Computed values

Calculations on a surface Ru atom (bonded to 9 Ru, and to O and C of the adsorbate; level with the adsorbate-free surface's top heavy atom; one of 2 alike) beside the adsorbed product of the step W(CO)6 → W(CO)5* + CO* on adsorbate-free Ru (0001) facet (0.99 nm⁻² coverage) with r2SCAN+rVV10 (remark: the product may have lower forms) yield a minimum Ru–Ru bond length of 2.57 Å, a longest Ru–Ru bond of 2.77 Å, a ruthenium–oxygen bond distance to the adsorbate of 2.20 Å and a ruthenium–carbon bond distance to the adsorbate of 2.30 Å.